First-principles data

crystal & space group & case & functional & bandgap of the HSE06 calculation used as input to G0W0 [eV] \\
\hline
O5 Sr1 V2 & No. 59 & - & DFT (HSE06) & 3.34 \\
Ni2SiO4 & Fd-3m & - & DFT (HSE06) & 4.94 \\
cobalt aluminate spinel & - & start: HSE06 & DFT (HSE06) & 5.11 \\
Ca1 O2 V1 & No. 141 & start: HSE06 & DFT (HSE06) & 3.38 \\
TiTaO4 & I41md & start: HSE06 & DFT (HSE06) & 2.07 \\